DFT results

Q: What does HSE06 give for BaGdO<sub>6</sub>I (P312, #149)?
A: The magnetic moment is 0.78 Bohr magnetons per atom.